Computed values

According to r2SCAN+U, Nb6V3O11 in R-3m has a mass density of 6.08 g/cm^3 and an energy above the convex hull of competing phases of 116 meV per atom.
At the r2SCAN level, the Ta2W3Si10 (17-1) surface in #12 shows a surface energy γ of 2.14 J m-2.
According to PBEsol, the MgSi8C8 (0001) surface in #187 has a work function of 4.31 eV.
At the r2SCAN level, potassium fluoride (KF) in #194 shows a ΔEf of -2.91 eV atom⁻¹. In the lab, KF (Fm-3m) shows a formation enthalpy of -567.3 kJ/mol (298 K).
According to HSE06, ZnBe2O3 in #36 has an average volume per atom of 8.2 Å³/atom.
At the r2SCAN level, Sc3O2S2 in #166 (spin-orbit: if heavy) shows a logarithmic average phonon frequency ω_log of 34.0 meV, an intrinsic London penetration depth from r²SCAN, with any correction for spin-orbit coupling of 99 nm, a coherence length ξ of the defect-free superconductor from r2SCAN, with any correction for spin-orbit interaction of 7 nm, a relative spread of the superconducting gap over the Fermi surface (r2SCAN, with any SOC correction) of 102 % and a r2SCAN λ⟨ω²⟩ with spin-orbit correction where applied of 1659 meV².
According to HSE06, Li5SbO5 in #12 has a calculated lowest direct bandgap of 5.01 eV.
At the r2SCAN+rVV10 level, the GeSiBr (01-13) surface in #164 (remark: may be polar) shows a surface energy γ of 0.76 J m-2.
At the a fit to the RPA's screening (on r2SCAN's bands) level, TlNbO2F2 in #157 shows an inverse screening length of 1.29 Å⁻¹.
At the r2SCAN level, C14 TaMn2 shows a solar absorptance of a flat surface of 41 %, a luminous transmittance in daylight (10 nm film) of 16 %, a −ε′/ε″ (633 nm) of 0.00, a power reflection coefficient at 633 nm of 58 %, a mean interband contribution to Im ε between 800 and 2500 nm of 43.7 and a mean absorption cross section per unit volume of a small sphere in water at wavelengths from 700 to 1350 nm of 3.4 μm² per μm³.
At the r2SCAN level, MgCu3H in #221 (spin-orbit: if heavy) shows a logarithmic average phonon frequency ω_log in r2SCAN, including any spin-orbit correction of 26.1 meV, an intrinsic London penetration depth from r²SCAN, with any correction for spin-orbit coupling of 42 nm, a coherence length ξ of the defect-free superconductor from r2SCAN, with any correction for spin-orbit interaction of 11 nm, a relative spread of the superconducting gap over the Fermi surface (r2SCAN, with any SOC correction) of 132 % and a r2SCAN λ⟨ω²⟩ with spin-orbit correction where applied of 1670 meV².
At the r2SCAN level, the Fe7Ru2Si9 (01-16) surface in #164 (nonmagnetic calculation) shows a surface energy γ of 1.75 J m-2.